r2SCAN run on Mg2RhAl3 [R-3m, No. 166], Au_Rh, substituted fraction x = 1/4 (remark: doubtful) finished: N(E) within ~0.4 eV of EF = 0.324 states/eV per atom
PBEsol run on La2Au6Al [P-3m1, No. 164], neutral Au_i, 27-atom supercell finished: N(E) within ~0.4 eV of EF = 0.487 states/eV per atom